{"compound": "In4SeS3", "space_group": "Pmn21", "method": "HSE06+SOC", "undoped electrical conductivity over relaxation time along the a axis at 900 K [×10¹⁸ per Ω m s]": 0.0015, "σ_bb/τ at zero doping and T = 900 K [×10¹⁸ per Ω m s]": 0.0011, "undoped electrical conductivity over relaxation time along the c axis at 900 K [×10¹⁸ per Ω m s]": 0.00045}